Computed values

MnZnCo2Se4 (P-42m)
functional: MACE-MPA-0 (machine-learned potential)
remark: doubtful: it relaxed to a cell whose proportions differ from the given one's by over 8%
bulk modulus B_0: 31 GPa

VTl2F4 (I4/mmm), +2.4% biaxial strain in the (001) plane, other dimensions held
functional: PBEsol
lowest zone-center optical phonon frequency (negative if imaginary): 26.82 cm-1

PtIr₄ (No. 87)
functional: PET-OMat-S (machine-learned potential)
volume per atom: 15 Å³ per atom

LaSbO4 (I41/a)
functional: PBEsol
direction-averaged hole mass m_h (harmonic mean): 3.699 m_0
Voigt–Reuss–Hill shear modulus: 29.86 GPa
Hill Young's modulus E_H: 82.80 GPa
single-crystal elastic constant C11: 197.9 GPa
single-crystal elastic constant C12: 119.7 GPa